Calculated properties

Fe₂Ge₇U₃ (Cmmm) | DFT-r2SCAN | density 9.96 g cm⁻³ | E_hull (compound itself excluded from the hull) 10 meV per atom | crystal binding energy relative to isolated atoms 4.72 eV per atom | DOS at E_F 0.60 per eV per atom
AsBiCd₂O₆ (Cmc2₁) | DFT-HSE06 | calculated E_gap 3.7 eV
SiSe (Pmna) | DFT-r2SCAN | formation energy from the elements -0.3 eV per atom
SrTb2O4 (Pnma) | DFT-r2SCAN | compression modulus 117 GPa
In₄SbTe₃ (I4/mmm) | r2SCAN+rVV10 | density 6.89 g cm⁻³ | E_hull (compound itself excluded from the hull) 42 meV per atom | crystal binding energy relative to isolated atoms 2.95 eV per atom | DOS at E_F 0.33 per eV per atom
(210)-oriented MoN₄Sr₃ surface (Pbca) | DFT-r2SCAN | E_surf 1.0 J m⁻²
Ga₂GeMgN₄ (I4̄2m), F interstitial | DFT-r2SCAN | F–host binding energy for a single guest atom -0.40 eV | excess volume of the cell with one added F atom over the pristine cell 10.8 Å3 | difference in total cell magnetic moment (with minus without one interstitial F atom) 1 μB
CaNi₃ (R3̄m) | DFT (LDA) (remark: the magnetic order is undecided) | site magnetic moment (max.) 0.26 μB | magnetization 0.00 T | abs(P(E_F)) 0.00 % | FM stabilisation energy against the most favourable competing order -1 meV per magnetic atom
B₄LaRu₄ (P4₂/n) | DFT-r2SCAN | density 8.54 g cm⁻³ | E_hull (compound itself excluded from the hull) 10 meV per atom | crystal binding energy relative to isolated atoms 6.51 eV per atom | DOS at E_F 0.72 per eV per atom
Co2Se2ICl (Pmm2) | r2SCAN+rVV10 | cell volume per atom 21 A^3/atom
(010)-oriented Ba₂BiInS₅ surface (Cmc2₁) | DFT-r2SCAN | VBM depth below vacuum 5.8 eV
HgZn3O4 (Pmn21) | r2SCANh | cell volume per atom 13 A^3/atom